DFT results

Q: What does r2SCAN on HSE06 geometries give for Sb on Ge's site next to a vacancy of Ge in diamond-cubic Ge [Fd-3m] (at the measured lattice, charge -2, spin 1/2, about Cs symmetry, nucleus: Ge with 4 Ge at 2.45 to 2.46 Å, 4.3 Å from the atom with the most spin, mean of 2 alike) (remark: probably depends on the cell's size; the isotropic part lacks core polarization)?
A: The isotropic ⁷³Ge hyperfine coupling a is -4.20 MHz and the axial ⁷³Ge hyperfine coupling b (A∥ = a + 2b) is -1.07 MHz.

Task: estimate the hybrid DFT (HSE06) result for vanadium (V, which isn't a vacancy) on Ge's site in rutile GeO2 [P42/mnm] (charge -1, spin 1, about D2h symmetry, nucleus: Ge with 6 O at 1.84 to 1.92 Å, 3.44 Å from the atom with the most spin, mean of 4 alike) (remark: the isotropic part lacks core polarization).
Answer: isotropic ⁷³Ge hyperfine coupling a -3.57 MHz and axial ⁷³Ge hyperfine coupling b (A∥ = a + 2b) -0.16 MHz